Relaxed structures from a DFT study of Zn on Al's site near the interface of amorphous Al2O3 on amorphous InGaZnO4

They can include metastable forms and reference structures, such as a clean host or a free molecule. Learned potentials proposed many of the starting structures, and made any amorphous part.

A periodic cell (Al51Ga20In20O158Zn21, charge +3), relaxed in r2SCAN:
270
Lattice="11 0 0 0 11 0 0 0 25.6374" pbc="T T T"
O 7.577 9.471 0.234
Ga 8.289 3.733 0.28
O 0.27 9.898 0.257
In 2.581 3.942 0.511
Zn 6.925 0.226 0.709
Zn 3.529 0.529 0.675
O 5.703 7.171 0.674
Ga 5.69 5.282 1.095
O 8.97 5.3 1.098
In 3.57 7.501 1.102
In 9.409 9.078 1.07
O 5.84 3.218 1.184
In 10.958 6.129 1.172
O 1.387 7.708 1.151
O 3.839 5.374 1.349
O 9.102 2.726 1.634
O 3.341 9.803 1.61
O 0.386 0.948 1.747
O 3.067 2.186 1.656
Zn 0.024 2.869 1.651
Zn 1.463 9.633 1.859
O 0.926 4.468 2.201
O 5.827 0.29 2.385
O 9.638 7.521 2.545
O 8.782 10.606 2.471
Ga 5.796 2.124 2.594
O 6.391 5.54 2.891
Zn 8.44 5.807 2.957
Ga 10.362 0.285 3.11
O 4.295 7.685 3.114
Ga 2.837 2.019 3.457
Zn 8.863 2.862 3.541
O 0.392 9.714 3.516
In 4.272 9.879 3.503
O 1.047 6.711 3.743
O 7.153 2.116 3.854
O 4.589 2.697 3.91
Zn 4.964 4.702 3.981
Ga 1.324 4.865 3.997
Ga 10.721 7.97 3.99
In 7.364 10.918 4.141
O 2.912 0.361 4.191
O 9.36 4.557 4.247
Zn 2.865 7.118 4.288
In 6.036 7.319 4.312
O 1.627 3.004 4.384
O 10.103 1.469 4.499
O 6.02 9.379 4.483
O 3.194 5.192 4.602
O 7.927 6.887 5.029
Zn 1.596 10.187 5.048
O 2.952 8.828 5.141
Ga 5.699 2.42 5.517
O 8.76 10.066 5.486
O 6.153 4.247 5.581
Zn 0.143 2.931 5.689
O 10.636 8.12 5.797
O 6.556 0.884 5.946
O 0.839 4.906 5.934
In 8.332 4.99 5.971
O 5.048 6.817 6.148
In 2.784 4.075 6.43
In 9.753 0.552 6.496
O 4.13 2.358 6.62
In 8.649 8.247 6.603
O 0.816 10.759 6.739
Zn 0.287 6.541 6.758
O 9.707 2.653 7.033
In 3.865 8.29 6.953
Zn 2.725 0.927 7.106
O 1.496 2.538 7.216
Zn 5.678 5.373 7.333
O 4.124 10.384 7.338
O 9.399 6.297 7.414
O 1.73 7.693 7.624
In 6.333 10.813 7.671
O 7.434 4.44 7.794
O 7.017 8.805 7.8
Ga 0.786 9.302 7.901
O 8.417 0.415 8.148
O 4.02 4.533 8.095
In 8.073 2.54 8.53
Ga 4.394 2.687 8.573
O 10.093 9.062 8.645
O 6.064 1.876 8.657
In 0.213 3.07 8.808
Zn 8.522 5.524 9.04
O 3.307 1.155 9.122
O 4.171 8.305 9.078
O 5.928 6.112 9.214
Ga 3.849 10.212 9.253
O 1.924 9.764 9.361
O 10.91 1.146 9.563
Zn 2.225 7.63 9.591
O 9.399 3.82 9.666
In 6.31 8.157 9.663
O 5.683 10.371 9.814
O 1.642 3.938 10.034
In 9.34 10.917 10
Zn 1.615 0.534 10.094
Ga 4.615 5.267 10.188
O 8.302 7.069 10.236
Ga 9.966 7.928 10.167
O 4.5 3.406 10.391
O 0.473 6.952 10.378
Zn 6.098 1.244 10.553
O 8.046 1.5 10.591
O 3.17 6.392 10.734
Ga 2.843 3.028 11.181
O 9.725 9.378 11.342
In 1.172 5.382 11.612
O 2.148 1.429 11.676
In 9.17 2.817 11.741
O 3.424 9.345 11.771
O 5.423 5.873 11.918
Ga 4.241 7.493 11.924
Zn 7.529 6.299 11.972
O 5.933 8.426 11.956
O 5.216 1.195 12.227
O 10.905 3.738 12.284
O 8.141 4.557 12.397
Zn 5.036 10.295 12.39
O 2.818 4.263 12.543
O 10.114 1.069 12.766
Ga 0.936 1.255 13.026
O 8.335 7.73 13.247
Ga 9.81 8.96 13.158
Ga 2.316 9.112 13.264
Zn 4.382 4.911 13.366
O 0.571 8.298 13.4
O 3.284 7.34 13.462
Ga 5.943 2.027 13.651
O 7.799 2.2 13.747
O 0.596 5.653 13.655
Ga 6.729 8.431 13.788
O 1.589 10.759 13.847
O 5.883 3.849 13.947
O 6.283 10.186 14.048
Al 0.072 4.038 14.095
Al 7.763 4.07 14.06
O 0.997 2.53 14.306
Al 0.67 7.036 14.665
O 9.503 9.933 14.671
In 9.306 1.052 14.787
O 9.439 3.84 14.844
O 7.463 5.587 15.028
O 3.185 9.251 15.038
O 5.733 7.604 15.212
O 5.327 1.458 15.337
O 4.139 5.692 15.294
Al 3.686 7.522 15.283
Al 2.01 10.455 15.573
O 2.018 6.806 15.736
O 10.25 7.272 15.655
Al 6.196 10.936 15.65
O 3.081 3.409 15.814
Al 5.826 5.703 15.815
O 0.686 4.284 16.05
Al 2.477 5.069 16.048
Al 8.686 6.502 15.988
Al 1.425 2.532 16.058
O 7.823 0.35 16.219
Al 9.847 9.004 16.205
O 2.271 1.006 16.285
O 8.168 8.215 16.328
O 0.568 9.658 16.283
Al 4.608 2.76 16.381
O 10.553 1.905 16.464
Al 9.818 3.611 16.654
O 5.763 4.093 16.722
O 5.556 9.76 16.783
Al 6.512 8.209 16.92
O 8.091 2.848 17.243
O 8.927 5.186 17.187
O 3.994 7.681 17.283
O 6.598 6.371 17.391
Al 7.278 4.37 17.598
O 2.775 10.182 17.689
Al 7.895 1.189 17.77
O 2.561 5.223 17.834
O 4.316 1.948 17.906
Al 4.231 9.323 17.85
O 1.555 2.583 18.047
Al 1.025 9.619 17.988
Al 2.671 1.061 18.122
Al 2.77 6.89 18.308
O 10.083 9.213 18.258
O 10.305 3.529 18.488
O 1.403 7.986 18.517
O 6.495 0.549 18.647
Al 10.903 1.79 18.624
Al 1.267 4.279 18.642
O 6.751 8.507 18.703
O 0.877 0.198 18.798
O 9.326 0.858 18.753
O 0.1 5.64 18.831
Al 7.15 6.797 19.144
Zn 10.642 7.473 19.135
O 7.47 4.742 19.335
Al 9.418 5.015 19.261
O 8.892 6.783 19.441
Al 5.133 1.536 19.456
O 4.566 9.357 19.639
Al 9.474 10.308 19.582
Al 6.396 9.978 19.787
O 3.35 0.918 19.869
O 3.441 6.753 19.944
O 1.905 4.23 20.349
O 0.458 1.905 20.424
O 5.921 6.386 20.357
O 5.989 2.818 20.455
O 8.016 10.174 20.496
Al 0.991 0.177 20.681
Al 6.139 4.628 20.809
Al 4.839 7.781 20.753
O 5.576 0.367 20.875
O 2.121 9.77 20.855
Al 3.792 10.524 20.936
O 9.774 4.656 20.971
Al 2.973 5.47 21.049
O 0.225 7.387 21.036
O 10.495 10.25 20.993
Al 1.312 2.97 21.479
O 6.206 8.787 21.453
O 4.375 4.57 21.66
Al 6.59 1.658 21.822
Al 1.723 8.217 21.806
Al 0.043 5.709 21.868
O 3.618 8.191 22.041
Al 7.604 9.61 22.128
O 1.821 6.264 22.16
O 8.254 2.324 22.25
O 7.176 4.851 22.311
Al 8.837 4.155 22.408
O 0.978 0.461 22.495
O 2.699 2.423 22.497
O 0.485 3.975 22.65
Al 10.609 10.216 22.835
O 3.877 10.918 22.759
Al 4.136 3.349 22.935
O 7.001 0.094 23.016
O 9.078 9.051 22.961
O 5.609 2.384 23.139
O 9.772 5.918 23.109
Al 2.454 0.817 23.296
O 0.788 8.866 23.279
Al 6.582 5.748 23.73
O 5.019 6.413 23.651
Al 4.154 7.893 23.673
Al 9.274 7.448 23.776
Al 5.356 10.817 23.756
Al 8.681 1.668 23.866
O 9.994 0.495 24.164
O 9.314 3.514 24.193
O 7.578 7.158 24.208
Al 0.101 3.904 24.343
O 5.365 9.111 24.265
O 4.055 3.461 24.7
O 2.823 8.03 24.784
O 2.132 0.501 24.956
Al 5.704 2.625 25.038
Al 1.043 8.393 25.029
O 6.7 4.595 25.109
O 5.198 0.794 25.248
O 7.511 1.941 25.203
O 0.994 5.123 25.225
O 10.27 7.651 25.235
Al 6.561 8.213 25.222
O 0.57 2.545 25.351
Al 0.428 0.718 25.503

A periodic cell (Al51Ga20In20O158Zn21, charge +4, net moment 1 μB), relaxed in r2SCAN:
270
Lattice="11 0 0 0 11 0 0 0 25.6374" pbc="T T T"
Ga 8.279 3.695 0.101
O 7.586 9.456 0.205
O 0.274 9.881 0.244
In 2.606 3.96 0.514
Zn 3.487 0.536 0.687
O 5.733 7.166 0.692
Zn 6.842 0.13 0.774
Ga 5.702 5.276 1.103
In 3.602 7.516 1.101
O 1.414 7.709 1.149
In 9.413 9.073 1.066
O 5.792 3.195 1.169
O 9.004 5.187 1.163
In 0.017 6.125 1.227
O 3.853 5.383 1.351
Zn 0.102 2.855 1.616
O 9.137 2.985 1.623
O 3.336 9.806 1.611
O 0.267 0.941 1.7
O 2.993 2.188 1.664
Zn 1.46 9.626 1.853
O 0.95 4.449 2.22
O 5.774 0.283 2.415
O 9.625 7.493 2.532
O 8.743 10.599 2.452
Ga 5.811 2.126 2.598
O 6.397 5.521 2.896
Zn 8.424 5.824 3.031
Ga 10.326 0.259 3.112
O 4.296 7.69 3.116
Ga 2.834 2.03 3.478
O 0.371 9.703 3.498
In 4.245 9.874 3.524
Zn 8.894 2.881 3.576
O 1.023 6.696 3.698
O 7.21 2.084 3.786
O 4.598 2.692 3.911
Zn 4.956 4.709 3.987
Ga 1.324 4.861 4.018
Ga 10.708 7.956 3.985
In 7.34 10.915 4.145
O 2.88 0.361 4.183
O 9.385 4.57 4.276
Zn 2.842 7.12 4.267
In 6.019 7.323 4.325
O 1.635 3.007 4.431
O 10.113 1.474 4.477
O 5.995 9.383 4.519
O 3.191 5.199 4.613
O 7.919 6.873 5.02
Zn 1.571 10.187 5.048
O 2.922 8.825 5.138
O 8.76 10.071 5.462
Ga 5.641 2.43 5.552
O 6.142 4.239 5.588
Zn 0.145 2.958 5.727
O 10.624 8.119 5.786
O 6.54 0.913 5.929
O 0.837 4.933 5.944
In 8.348 4.98 6
O 5.04 6.815 6.159
In 9.738 0.573 6.469
In 2.769 4.104 6.455
O 4.083 2.369 6.633
In 8.641 8.25 6.591
O 0.803 10.78 6.741
Zn 0.277 6.558 6.779
In 3.849 8.299 6.944
O 9.676 2.676 7.015
Zn 2.681 0.941 7.13
O 1.473 2.583 7.276
Zn 5.677 5.374 7.331
O 4.106 10.396 7.328
O 9.391 6.301 7.429
O 1.715 7.71 7.628
In 6.31 10.815 7.644
O 7.418 4.441 7.802
O 7.018 8.815 7.786
Ga 0.783 9.322 7.908
O 8.403 0.42 8.111
O 4.014 4.544 8.117
In 8.05 2.532 8.519
O 6.042 1.878 8.646
Ga 4.372 2.691 8.589
O 10.089 9.068 8.651
In 0.184 3.088 8.857
O 3.294 1.161 9.132
Zn 8.506 5.521 9.058
O 4.167 8.308 9.067
O 5.937 6.12 9.201
Ga 3.841 10.214 9.243
O 1.918 9.781 9.365
O 10.89 1.157 9.593
Zn 2.233 7.648 9.589
O 9.351 3.79 9.693
In 6.308 8.171 9.651
O 5.677 10.368 9.788
In 9.334 10.883 9.946
Zn 1.605 0.548 10.107
O 1.572 3.938 10.152
Ga 4.625 5.274 10.18
O 8.305 7.08 10.238
Ga 9.972 7.929 10.179
O 4.487 3.417 10.402
O 0.489 6.971 10.395
Zn 6.068 1.215 10.536
O 8.016 1.433 10.572
O 3.186 6.402 10.738
Ga 2.852 3.041 11.224
O 9.74 9.389 11.342
O 2.144 1.442 11.69
In 1.255 5.47 11.659
In 9.084 2.731 11.757
O 3.433 9.351 11.77
O 5.459 5.887 11.892
Ga 4.267 7.509 11.919
Zn 7.545 6.323 11.976
O 5.947 8.448 11.957
O 5.207 1.207 12.223
O 10.735 3.861 12.337
O 8.25 4.595 12.42
Zn 5.034 10.306 12.411
O 2.827 4.28 12.582
O 10.144 1.102 12.776
Ga 0.965 1.232 13.057
O 8.35 7.744 13.249
Ga 9.821 8.971 13.157
Ga 2.33 9.106 13.263
Zn 4.412 4.934 13.366
O 3.295 7.326 13.446
O 0.581 8.301 13.403
Ga 5.955 2.046 13.631
O 7.825 2.212 13.702
O 0.583 5.673 13.668
Ga 6.747 8.448 13.789
O 5.926 3.867 13.907
O 1.606 10.749 13.862
O 6.3 10.204 14.044
Al 7.782 4.093 14.071
Al 0.06 4.083 14.194
O 0.995 2.577 14.266
Al 0.676 7.061 14.687
O 9.517 9.947 14.67
In 9.32 1.062 14.799
O 9.424 3.838 14.893
O 7.479 5.609 15.031
O 3.217 9.252 15.02
O 5.748 7.619 15.208
O 5.349 1.478 15.319
O 4.163 5.702 15.292
Al 3.712 7.529 15.269
Al 2.045 10.446 15.587
Al 6.207 10.952 15.644
O 2.042 6.813 15.728
O 10.259 7.274 15.684
O 3.091 3.419 15.8
Al 5.846 5.724 15.821
Al 1.433 2.544 16.037
O 0.699 4.301 16.038
Al 2.506 5.079 16.04
Al 8.686 6.515 16.018
O 7.831 0.37 16.219
Al 9.858 9.018 16.211
O 2.269 1.019 16.259
O 8.176 8.234 16.332
O 0.59 9.652 16.271
Al 4.62 2.773 16.362
O 10.561 1.916 16.468
Al 9.786 3.598 16.696
O 5.772 4.106 16.712
O 5.575 9.781 16.785
Al 6.52 8.224 16.925
O 8.923 5.189 17.212
O 8.087 2.849 17.268
O 4.029 7.693 17.274
O 6.616 6.385 17.394
Al 7.269 4.374 17.613
O 2.794 10.193 17.655
Al 7.903 1.188 17.782
O 2.567 5.23 17.828
Al 4.248 9.337 17.846
O 4.326 1.949 17.876
O 1.564 2.583 18.035
Al 1.046 9.614 17.975
Al 2.68 1.063 18.094
O 10.096 9.22 18.24
Al 2.797 6.902 18.285
O 10.312 3.534 18.507
O 1.427 7.979 18.48
Al 10.916 1.785 18.617
Al 1.287 4.268 18.633
O 6.503 0.552 18.663
O 6.763 8.518 18.712
O 0.898 0.194 18.791
O 9.336 0.856 18.76
O 0.096 5.606 18.857
Zn 10.654 7.463 19.059
Al 7.175 6.806 19.152
O 7.452 4.736 19.345
Al 9.389 5.018 19.298
Al 5.127 1.54 19.427
O 8.904 6.793 19.462
O 4.581 9.375 19.642
Al 9.484 10.294 19.57
O 3.384 0.918 19.845
Al 6.412 9.986 19.791
O 3.465 6.762 19.922
O 1.923 4.216 20.334
O 0.469 1.894 20.423
O 5.949 2.84 20.427
O 5.939 6.406 20.369
O 8.032 10.173 20.507
Al 0.99 0.168 20.675
Al 4.848 7.789 20.745
Al 6.135 4.648 20.79
O 5.602 0.38 20.904
O 2.147 9.783 20.856
Al 3.811 10.541 20.932
O 9.75 4.596 21
Al 2.986 5.468 21.003
O 0.311 7.335 21.025
O 10.519 10.199 20.972
Al 1.329 2.962 21.47
O 6.2 8.805 21.468
O 4.367 4.574 21.66
Al 6.538 1.723 21.755
Al 1.77 8.253 21.818
Al 0.028 5.651 21.873
O 3.63 8.179 22.043
O 1.802 6.291 22.093
Al 7.628 9.565 22.119
O 8.211 2.244 22.259
O 7.163 4.802 22.304
Al 8.794 4.039 22.405
O 0.97 0.437 22.495
O 2.712 2.392 22.473
O 0.547 3.99 22.65
Al 10.62 10.178 22.815
O 3.883 10.905 22.763
Al 4.129 3.34 22.923
O 9.097 9.019 22.941
O 7.082 0.052 23.109
O 5.593 2.343 23.137
O 9.835 5.986 23.093
Al 2.447 0.802 23.294
O 0.8 8.842 23.277
O 5.037 6.404 23.647
Al 6.593 5.734 23.712
Al 4.169 7.874 23.672
Al 8.424 1.275 23.776
Al 9.297 7.447 23.791
Al 5.353 10.799 23.764
O 9.934 0.399 24.126
O 9.304 3.661 24.148
O 7.598 7.133 24.209
Al 0.083 3.915 24.329
O 5.375 9.096 24.264
O 4.045 3.44 24.687
O 2.835 8.011 24.776
O 2.107 0.505 24.954
Al 5.673 2.591 25.048
Al 1.054 8.373 25.032
O 6.691 4.593 25.107
O 7.513 1.916 25.192
Al 6.571 8.184 25.211
O 5.188 0.767 25.261
O 0.486 2.514 25.303
O 1 5.098 25.252
O 10.271 7.627 25.272
Al 0.377 0.7 25.459

A periodic cell (Al51Ga20In20O158Zn21, net moment 1 μB), relaxed in r2SCAN:
270
Lattice="11 0 0 0 11 0 0 0 25.6374" pbc="T T T"
Ga 8.397 3.728 0.225
O 7.62 9.456 0.201
O 0.285 9.891 0.282
In 2.604 3.953 0.523
Zn 3.523 0.515 0.688
O 5.786 7.154 0.692
Zn 6.93 0.173 0.777
Ga 5.738 5.259 1.105
O 9.021 5.31 1.068
In 10.984 6.113 1.117
In 3.628 7.498 1.098
O 1.421 7.691 1.13
In 9.438 9.049 1.079
O 5.817 3.175 1.195
O 3.882 5.379 1.334
O 3.048 2.176 1.631
O 9.075 2.657 1.588
Zn 10.989 2.875 1.594
O 3.367 9.774 1.594
O 0.38 0.956 1.736
Zn 1.492 9.606 1.865
O 0.951 4.444 2.155
O 5.8 0.253 2.373
O 9.674 7.499 2.535
O 8.803 10.552 2.516
Ga 5.832 2.079 2.603
O 6.439 5.512 2.886
Zn 8.488 5.752 2.921
Ga 10.385 0.284 3.119
O 4.355 7.682 3.105
Ga 2.861 1.998 3.436
Zn 8.878 2.833 3.502
O 0.414 9.697 3.499
In 4.319 9.861 3.497
O 1.111 6.694 3.695
O 7.191 2.033 3.844
O 4.613 2.65 3.899
Zn 5.019 4.669 3.995
Ga 1.354 4.848 3.955
Ga 10.771 7.93 3.968
O 2.917 0.325 4.134
O 9.361 4.518 4.248
In 7.458 10.902 4.246
O 1.643 2.979 4.349
Zn 2.929 7.092 4.297
In 6.096 7.312 4.31
O 10.1 1.429 4.528
O 6.08 9.38 4.477
O 3.225 5.153 4.553
Zn 1.621 10.147 5.029
O 7.971 6.895 5.053
O 3.004 8.817 5.135
Ga 5.722 2.39 5.531
O 6.191 4.193 5.543
Zn 0.111 2.895 5.635
O 8.815 10.082 5.637
O 10.703 8.088 5.762
O 0.844 4.871 5.871
O 6.632 0.895 6.014
In 8.305 4.972 5.965
O 5.068 6.792 6.109
In 2.782 4.017 6.359
O 4.124 2.3 6.57
In 9.822 0.515 6.711
Zn 0.324 6.5 6.734
In 8.739 8.22 6.674
O 0.891 10.718 6.738
In 3.934 8.281 6.948
Zn 2.741 0.885 7.086
O 9.71 2.627 7.054
O 1.486 2.505 7.166
O 4.186 10.371 7.34
Zn 5.653 5.366 7.362
O 9.447 6.243 7.389
O 1.802 7.629 7.596
In 6.4 10.813 7.745
O 7.432 4.439 7.801
O 7.027 8.786 7.801
Ga 0.843 9.229 7.869
O 3.984 4.495 8.014
O 8.44 0.411 8.355
In 8.055 2.568 8.533
Ga 4.367 2.702 8.532
O 10.137 8.917 8.499
O 6.035 1.893 8.636
In 0.233 3.08 8.765
Zn 8.532 5.543 9.024
O 3.315 1.155 9.088
O 4.211 8.295 9.07
Ga 3.871 10.184 9.246
O 5.932 6.093 9.259
O 1.949 9.738 9.336
O 10.922 1.093 9.385
O 9.45 3.854 9.65
Zn 2.246 7.566 9.568
In 6.32 8.134 9.655
O 5.675 10.397 9.876
Zn 1.623 0.538 10.003
O 1.639 3.964 10.001
Ga 9.973 7.961 10.106
O 8.309 7.093 10.225
Ga 4.683 5.28 10.306
In 9.358 0.191 10.379
O 4.493 3.415 10.382
O 0.467 6.964 10.393
Zn 6.002 1.356 10.545
O 7.93 1.725 10.637
O 3.185 6.378 10.757
Ga 2.822 3.065 11.172
O 9.703 9.38 11.311
O 2.125 1.442 11.6
In 1.159 5.372 11.617
In 9.15 3.034 11.694
O 3.431 9.345 11.744
Ga 4.234 7.494 11.943
O 5.41 5.907 12.002
Zn 7.502 6.38 11.979
O 5.936 8.442 11.99
O 5.175 1.206 12.244
O 10.986 3.633 12.296
Zn 5.071 10.299 12.307
O 10.05 1.009 12.434
O 8.112 4.652 12.438
O 2.754 4.225 12.586
Ga 0.844 1.3 12.88
Ga 9.792 9.005 13.145
Ga 2.296 9.137 13.217
O 8.326 7.786 13.278
Zn 4.321 4.889 13.406
O 0.543 8.333 13.371
O 3.233 7.371 13.457
O 0.429 5.675 13.611
Ga 5.938 2.014 13.658
O 7.798 2.208 13.728
O 1.545 10.803 13.732
Ga 6.707 8.463 13.819
O 5.843 3.822 13.983
Al 0.016 4.019 14.085
Al 7.699 4.096 14.058
O 6.285 10.223 14.065
O 0.664 2.332 14.369
Al 0.604 7.058 14.615
O 9.504 10.042 14.638
In 9.34 1.157 14.771
O 9.372 3.818 14.851
O 7.409 5.63 15.012
O 3.127 9.297 15.016
O 5.678 7.631 15.216
O 4.079 5.718 15.327
Al 3.615 7.553 15.271
O 5.313 1.466 15.352
Al 1.941 10.524 15.459
O 10.209 7.357 15.628
O 1.95 6.814 15.678
Al 6.206 10.962 15.668
O 3.016 3.429 15.791
Al 5.776 5.739 15.809
O 0.64 4.286 15.919
Al 8.651 6.566 15.936
Al 2.38 5.085 16.049
Al 1.349 2.535 16.065
O 7.832 0.407 16.229
Al 9.808 9.094 16.212
O 0.55 9.731 16.226
O 2.229 1.027 16.254
Al 4.579 2.804 16.337
O 8.107 8.275 16.266
O 10.501 1.949 16.592
Al 9.774 3.673 16.674
O 5.726 4.133 16.724
O 5.543 9.787 16.798
Al 6.479 8.225 16.922
O 8.914 5.257 17.128
O 8.071 2.914 17.259
O 3.932 7.714 17.255
O 6.565 6.396 17.386
Al 7.26 4.441 17.58
O 2.769 10.252 17.738
Al 7.889 1.254 17.775
O 2.283 5.295 17.838
Al 4.191 9.352 17.837
O 4.296 1.991 17.866
Al 1.01 9.654 17.929
O 1.541 2.62 18.036
Al 2.654 1.101 18.089
O 10.003 9.328 18.15
Al 2.691 6.939 18.289
O 1.344 8.015 18.408
O 10.369 3.684 18.479
O 6.482 0.59 18.646
Al 10.871 1.852 18.573
O 6.739 8.504 18.704
O 0.824 0.217 18.784
O 9.278 0.972 18.824
Al 1.174 4.283 18.833
Al 7.158 6.782 19.144
Zn 10.608 7.528 19.188
O 7.399 4.74 19.323
Al 5.109 1.579 19.409
Al 9.386 4.995 19.442
O 8.871 6.744 19.427
Al 9.484 10.369 19.53
O 4.574 9.396 19.631
O 0.185 5.617 19.74
Al 6.403 9.991 19.76
O 3.377 0.975 19.855
O 3.486 6.759 19.864
O 0.495 1.954 20.387
O 2.144 4.087 20.352
O 5.942 6.418 20.393
O 5.92 2.852 20.451
O 8.027 10.164 20.464
Al 1 0.221 20.648
Al 4.836 7.8 20.716
Al 6.107 4.663 20.809
O 5.595 0.388 20.888
O 2.181 9.862 20.887
Al 3.826 10.587 20.922
Al 2.96 5.52 21.018
O 0.154 8.062 20.971
O 10.487 10.334 20.976
O 9.559 4.344 21.067
O 6.192 8.814 21.444
Al 1.441 2.901 21.482
Al 0.035 5.503 21.636
O 4.368 4.643 21.714
Al 6.493 1.715 21.766
Al 1.757 8.287 21.806
O 1.673 6.391 21.889
O 3.634 8.13 22.037
Al 7.637 9.549 22.079
O 8.167 2.138 22.317
O 7.114 4.752 22.343
O 0.982 0.533 22.477
O 2.788 2.373 22.53
Al 8.679 3.884 22.461
O 0.605 3.97 22.581
O 9.959 6.133 22.849
Al 10.645 10.224 22.813
O 3.908 10.88 22.771
O 9.112 9.068 22.918
Al 4.16 3.387 22.961
O 7.058 10.98 23.118
O 5.6 2.357 23.151
Al 2.473 0.78 23.306
O 0.872 8.959 23.312
O 5.078 6.393 23.708
Al 9.361 7.463 23.696
Al 4.185 7.845 23.67
Al 8.378 1.15 23.811
Al 6.63 5.712 23.759
Al 5.354 10.756 23.795
O 9.946 0.387 24.142
O 9.321 3.759 24.155
O 7.656 7.128 24.167
Al 0.117 3.915 24.26
O 5.39 9.059 24.276
O 4.087 3.471 24.719
O 2.856 8 24.775
O 2.12 0.484 24.961
Al 1.076 8.399 25.029
Al 5.72 2.598 25.068
O 6.735 4.55 25.134
O 7.506 1.861 25.181
O 1.044 5.09 25.183
O 10.31 7.656 25.198
Al 6.622 8.163 25.201
O 5.188 0.762 25.251
O 0.488 2.519 25.276
Al 0.406 0.71 25.5
